First-principles data

## hcp Zn
DFT-PBEsol results
density of electronic states g(E) within roughly 0.2 eV on either side of the Fermi level: 0.195 states/eV per atom
avg. Fermi velocity vF: 14.38 10⁵ m/s
melting temperature: 673.6 K
observed: melting point 692 K (0.08% Pb)